| Formula | Space group | Functional | Reciprocal of the direction-averaged inverse hole effective mass [m₀] |
|---|---|---|---|
| Zn3S2Se | #156 | rSCAN | 0.368 |